{"compound": "ordered Mg1.5Zn0.5Au", "space_group": "P4/mmm", "system": "neutral Mg-site vacancy (next to 4 Au, 6 Mg and 4 Zn), 24-atom cell", "method": "r²SCAN", "mean radial displacement of the defect's first coordination shell (positive outward) [Å]": -0.165, "largest host-atom relaxation distance [Å]": 0.512}
{"compound": "AlAs3B3P", "space_group": "Pm", "method": "HSE", "calculated band-gap energy [eV]": 0.50}
{"compound": "NbRu4Y3", "space_group": "P4/mmm", "system": "Ir incorporated on the Ru sublattice (8-fold site), 1 in 16", "method": "HSE", "density of states within about 0.4 eV of the Fermi energy [states/eV per atom]": 0.316}
{"compound": "SnTi2Zn", "space_group": "I4/mmm", "system": "Zr incorporated on the Ti sublattice, 1 in 18", "method": "PET-OMat-S (machine-learned potential)", "ΔE_sub [eV]": -0.06}
{"compound": "Al5Pd6", "space_group": "C2/m", "method": "HISS", "density of states within about 0.4 eV of the Fermi energy [states/eV per atom]": 0.283}
{"compound": "A15 Nb3Pt", "system": "Sc incorporated on the Pt sublattice, 1 in 8", "method": "r²SCAN", "ΔE_sub [eV]": 2.23}
{"compound": "Fe2Ni5Pd2", "space_group": "C2/m", "method": "r²SCAN", "calculated band-gap energy [eV]": 0.00}
{"compound": "(100)-oriented Cu2Ga7Sr3 surface", "space_group": "C2/m", "system": "4.6 Å film", "method": "GGA-PBEsol", "surface energy σ [J/m^2]": 0.81}
{"compound": "Si2Ta", "space_group": "P3_212", "system": "Cu incorporated on the Ta sublattice, 1 in 9", "method": "HISS", "density of states within about 0.4 eV of the Fermi energy [states/eV per atom]": 0.216}
{"compound": "HfNi4P2", "space_group": "P4_2/mnm", "system": "neutral antisite P on the Ni sublattice, 28-atom cell, from the pure elements", "method": "AM05", "remark": "doubtful: it includes the strain energy of another functional's geometry", "E_f [eV]": 1.30}
{"compound": "GeSi5", "space_group": "Amm2", "system": "Sn incorporated on the Ge sublattice, 1 in 12", "method": "r2SCAN+rVV10+SOC", "calculated maximum gap around the Fermi energy [eV]": 0.465, "calculated E_gap (HOMO-LUMO) [eV]": 0.465}
{"compound": "YSc2N3", "space_group": "P4/nmm", "system": "(100) surface, 6.5 Å film", "method": "MS-PBEl", "electron affinity [eV]": 1.80}
{"compound": "(101)-oriented CuSn4 surface", "space_group": "P4/nbm", "system": "8.6 Å film", "method": "r2SCAN+SOC", "remark": "doubtful", "density of states within about 0.2 eV of the Fermi energy [states/eV per atom]": 0.352}
{"compound": "B2GaMg2Rh5", "space_group": "P4/mbm", "system": "C incorporated on the B sublattice, 1 in 8", "method": "HSE", "density of states within about 0.4 eV of the Fermi energy [states/eV per atom]": 0.198}
{"compound": "Ge6Si3C", "space_group": "Cm", "method": "r²SCAN", "density of states within about 0.4 eV of the Fermi energy [states/eV per atom]": 0.051}
{"compound": "(110)-oriented IrRuSc2 surface", "space_group": "Fm-3m", "system": "9.0 Å film", "method": "TM", "remark": "doubtful: it includes the strain energy of another functional's geometry", "surface energy σ [J/m^2]": 2.45}